Simulation summary

Formula	Space group	Case	Method	Remark	Result
S at the Rh Σ11 (113) symmetric tilt GB with [1-10] tilt axis (fcc)	-	one segregated atom for every 0.84 nm² of boundary	r2SCAN	this method missed its lab check	segregation energy from a substitutional site in bulk Rh (negative if bound) (most stable site) -0.64 eV
amorphous indium gallium zinc oxide with an atomic ratio of In:Ga:Zn = 2:1:1	-	O atom (neighbours In at 2.15 Å (which has 5 O), In at 2.17 Å (6 O), In at 2.18 Å (6 O), In at 2.45 Å (6 O)), quenched, defect-free, sample ID 4, 1 eV broadening applied, energy calibrant: measured ZnO peak	LAK with a full core hole on r2SCAN geometries	such values missed their lab check; a learned potential made the glass	onset of the O K-edge absorption (where the cross-section reaches 0.25 Mb) 531.44 eV; centroid of the O K-edge absorption (over 528 to 548 eV) 538.41 eV; peak energy of the O K-edge absorption (1st of 3 peaks) 533.0 eV; peak energy of the O K-edge absorption (2nd of 3 peaks) 538.4 eV; peak energy of the O K-edge absorption (3rd of 3 peaks) 543.1 eV
(3 NH2 + 1 NH3) per 4 top Al atoms on AlN(0001)	-	reaction N-H* + Si(nPr)(OMe)3 → N-Si(nPr)(OMe)2* + MeOH (Si(nPr)(OMe)3 = trimethoxy(propyl)silane), in-plane cell area 1.00 nm²	r2SCAN+rVV10	this method missed its lab check on barriers; a higher saddle may lie on the way; the polar slab has an unscreened field	activation barrier (from the adsorbed state) 1.64 eV; transition-state energy (relative to the separated reactants) 0.82 eV
gaseous RuBr2(CO)⁻	-	doublet, anion of: dibromo(carbonyl)ruthenium	ωB97X-D3(BJ)	-	Hirshfeld charge on the Ru atom 0.10 e; Hirshfeld charge on each Br atom -0.41 e; Hirshfeld charge on the carbonyl ligand -0.27 e; Hirshfeld spin population on the Ru atom 0.94; Hirshfeld spin population on each Br atom 0.06; Hirshfeld spin population on the carbonyl ligand -0.05
amorphous indium zinc oxide with an atomic In:Zn ratio of 1:3	-	O atom (bonded to 2 In and 1 Zn; 3.86 Å from the defect) at interstitial H (charge -1; as a hydroxyl; nearest metals Zn at 2.4 Å, Zn at 2.4 Å, In at 2.5 Å, In at 2.6 Å and Zn at 3.4 Å)	r2SCAN	not checked against measurements; a learned potential made the glass; it may ionize in a larger cell; metals trap two of the electrons, and in HSE06 such forms are almost never as stable as charge +1; without the cell's charged background, about 0.2 eV higher per unit of positive charge; with the core hole its sign may differ	initial-state O 1s binding-energy shift (relative to its element's mean in the defect-free film) -0.07 eV; initial-state O 1s binding-energy shift (relative to the same atom without the defect) 0.23 eV
Be-doped rock-salt MgO (4 Be replacing Mg in 16 formula units)	-	single SQS, zero stress, space group P1, pseudocubic axes with a ≤ b ≤ c	PBEsol	the same calculation in r2SCAN+rVV10 missed its lab check	soft-mode frequency along a 383 cm-1; soft-mode frequency along b 383 cm-1; soft-mode frequency along c 424 cm-1; soft-mode share of the ionic permittivity along a 0.08; soft-mode share of the ionic permittivity along b 0.10; soft-mode share of the ionic permittivity along c 0.07
Co_3/H:Si(100)-(2×1), each dimer atom singly H-capped	-	lowest-energy isomer located, incl. any surface reaction	r2SCAN+rVV10	this method missed its lab check; an atom lies within the surface; it reacts with the surface, and a lower structure may well be missing; the reference is hcp Co, though this method puts fcc lower	energy per atom relative to the bulk metal 1.21 eV
HfCl4 on the clean wurtzite ZnO(10-10) surface	-	molecular adsorbate, areal density 0.75 nm⁻²	HSE06-D3//r2SCAN+rVV10	not checked against measurements	adsorption energy (negative if bound) -4.24 eV
pseudomorphic Fe on graphene	-	-	PBEsol	the same calculation in r2SCAN+rVV10 missed its lab check on wetting	energy per atom to add monolayer 1 from the unstrained bulk metal (negative if it wets) 1.78 eV; energy per atom to add monolayer 2 from the unstrained bulk metal -0.04 eV; energy per atom to add monolayer 3 from the unstrained bulk metal 0.14 eV; change in surface energy from the first monolayer, against the bulk metal 5.44 J/m²; binding energy per atom of the first monolayer against free atoms (positive if bound) 3.88 eV
amorphous indium gallium zinc oxide with an atomic ratio of In:Ga:Zn = 4:1:1	-	O atom (bonded to 3 In; 3.84 Å from the defect) at an O vacancy (charge +2; the missing O was bonded to 4 In; nearest metals In at 2.2 Å, In at 2.2 Å, In at 2.7 Å, In at 3.4 Å and In at 3.7 Å)	HSE06 on r2SCAN geometries	such values missed their lab check; a learned potential made the glass; includes a lasting rearrangement of the glass	quadrupole coupling C_Q of ¹⁷O 5.42 MHz
the reaction CNH* → CN* + H* on Al-terminated γ-TiAl(110)	-	-	optB88-vdW//rev-vdW-DF2	not checked against measurements	reaction energy (each species adsorbed separately) -0.44 eV
OH-terminated α-cristobalite SiO2(101) with 4.9 OH nm⁻² as single silanols	-	reaction O-SiHMe2* + H → O-SiHMe(CH2)* + H2 (hydrogen abstraction by a radical; following O-H* + SiH2Me2 → O-SiHMe2* + H2; the grafted Si is bonded to one O of the surface), A_cell = 1.63 nm²	HSE06-D3(BJ)//r2SCAN+rVV10	not checked against measurements; no other adsorption site was searched	adsorption energy before reaction (negative if bound) -0.04 eV
gas-phase reaction Al(CH3CH(CH2)CH3)Cl2 → Al(CH3CH(CH2)CH3)Cl + Cl	-	-	r2SCAN-D4//PBE0-D3(BJ)	not checked against measurements	reaction enthalpy at 298 K 488.0 kJ/mol
V_O containing one H in a-InGaZnO4	-	-	r2SCAN	a learned potential made the glass; not checked against measurements; in r2SCAN it would probably ionise first at some sites	standard deviation over sites of the lowest single-hop barrier (charge +1, from H on metal to a hydroxyl) 0.25 eV; standard deviation over sites of the lowest single-hop barrier (charge +1, H moves among the metals) 0.64 eV
amorphous In-Ga-Zn oxide (In:Ga:Zn = 4:2:3)	-	Zn atom (bonded to 4 O; 3.25 Å from the defect) at an O vacancy holding one H (charge -1; as H on metal; the missing O was bonded to 3 In and 1 Zn; nearest metals In at 2.2 Å, In at 2.2 Å, Zn at 2.3 Å, In at 2.3 Å and Ga at 3.2 Å)	r2SCAN	such values missed their lab check; a learned potential made the glass; it may ionize in a larger cell; metals trap two of the electrons, and in HSE06 such forms are almost never as stable as charge +1	quadrupole coupling C_Q of ⁶⁷Zn 26.9 MHz; field-gradient asymmetry η 0.54
gaseous AsH2Cl	-	-	PBE0-D3(BJ)	-	As-H distance (centre to ligand) 1.523 Å; As-Cl distance (centre to ligand) 2.188 Å; intrinsic atomic orbital charge on the central As 0.34 e; Bader charge on the central As 1.01 e
fluorite-type CoSi2	Fm-3m	In migration by the vacancy mechanism, path: the lowest for long-range travel, on Co's site, paired with a vacancy of Co	RPBE	not checked against measurements	lowest principal value of the saddle's elastic dipole less the ground state's orientation average (positive if it expands the crystal) 2.3 eV; middle principal value of the saddle's elastic dipole less the ground state's orientation average (positive if it expands the crystal) 5.8 eV; highest principal value of the saddle's elastic dipole less the ground state's orientation average (positive if it expands the crystal) 10.8 eV
clean copper (111) surface	-	reaction [CH3S]* + Hf(NMe2)4 → NMe2* + [CH3S]Hf(NMe2)3 (Hf(NMe2)4 = tetrakis(dimethylamido)hafnium) at a full inhibitor layer of methanethiol (bound by MeSH → CH3S* + ½ H2; 6.1 per nm²), 1.48 nm² supercell, gas pressure 10 Pa	transition-state theory on rev-vdW-DF2//r2SCAN+rVV10	not checked against measurements; a lower path may exist; an unconfirmed saddle; the separated products may be too high; with estimated vibrations	log10 of the net rate per site in s⁻¹, ignoring competing reactions (150 °C) -28.4; log10 of the net rate per site in s⁻¹, ignoring competing reactions (250 °C) -24.0; log10 of the net rate per site in s⁻¹, ignoring competing reactions (350 °C) -21.0
adsorbate-free Si0.75Ge0.25(001)-(2×1) with its in-plane lattice constrained to that of Si (−1.0%)	-	reaction PH3(g) → PH2* + H* (dissociative adsorption) at the two atoms of one dimer (bare Ge and bare Ge), in-plane supercell area 2.36 nm²	r2SCAN+rVV10	one random arrangement of the alloy	zero-point correction to the transition-state energy (relative to the separated reactants) -0.02 eV; zero-point correction to the reaction energy (from the separated reactants to the product) 0.04 eV
the gas-phase reaction MoO2Br2 + SiH3OH → MoO(OSiH3)(OH)Br2	-	second reactant: a molecular model of a lone silanol, in its smallest model; surface modeled: silica	ωB97X-D3(BJ)	-	activation entropy at 298 K and 1 bar (from separated reactants, singlet path) -174.0 J/(mol K); zero-point contribution to the activation enthalpy (from separated reactants, singlet path) -4.2 kJ/mol
BH(CO)⁻ formation by electron attachment to gas-phase BH2(CO) with loss of a neutral hydrogen atom	-	-	CCSD(T)//ωB97X-D3(BJ)	not checked against measurements	thermochemical threshold energy at 0 K 2.71 eV
interstitial hydrogen near the interface between amorphous HfO2 and the underlying amorphous InGa3Zn2O8	-	1.4 Å from interface 1 in a-InGa3Zn2O8, bonded to 1 O for q = +1 and to 1 In + 1 Zn for q = -1	HISS	one site in one model; includes a wider rearrangement of the stack; the same calculation in HSE06 missed its lab check	effective correlation energy U (charge 0) -4.31 eV
isolated system of one neutral sodium atom and one neutral germanium atom	-	lowest-energy electronic solution found, vs. two non-interacting atoms	scalar-relativistic ωB97M-V	not checked against measurements	interaction energy (1 Å apart) 56.75 eV; interaction energy (1.1 Å apart) 36.61 eV; interaction energy (1.2 Å apart) 24.48 eV; interaction energy (1.3 Å apart) 16.87 eV; interaction energy (1.4 Å apart) 11.89 eV; interaction energy (1.5 Å apart) 8.472 eV
Si2N2O	Cmc21	Fe_Si defect, charge 0, spin 2, about C1 symmetry, nucleus: Si with 1 O at 1.62 Å and 3 N at 1.72 to 1.73 Å, 3.14 Å from the atom with the most spin	PBEsol on HSE06 geometries	-	net spin on the atom (in its Voronoi cell) 0.012 electrons